DFT results

- YTiGe (P4/nmm): HISS (remark: without LO-TO splitting) top zone-centre optical mode 272 cm-1
- AuInTe4 (C2/m): r2SCAN (remark: without LO-TO splitting) top zone-centre optical mode 177 cm-1
- Ta2Ti2GeSi (P4mm): PBEsol (remark: without LO-TO splitting) top zone-centre optical mode 419 cm-1
- tetragonal K2MgH4 (potassium magnesium hydride) (I4/mmm): PET-OMat-S+D3(BJ) (machine-learned potential) (remark: without LO-TO splitting) top zone-centre optical mode 1227 cm-1
- tetragonal K2FeGeTe4 (I-42m), +0.5% uniaxial strain along [001]: SevenNet-l3i5+D3(BJ) (machine-learned potential) (remark: without LO-TO splitting) top zone-centre optical mode 201 cm-1
- orthorhombic Cu3AsS4, +1% biaxial strain in the (100) plane, other dimensions held: MACE-MPA-0 (machine-learned potential) (remark: without LO-TO splitting) top zone-centre optical mode 287 cm-1
- Sn2PtS3Se3 (Cm), at 3 GPa: rVV10 (remark: without LO-TO splitting) top zone-centre optical mode 308 cm-1
- trigonal BaTiNb2O8 (barium titanium niobium oxide) (P-3m1), -1.5% uniaxial strain along [11-20]: r2SCAN (remark: without LO-TO splitting) top zone-centre optical mode 967 cm-1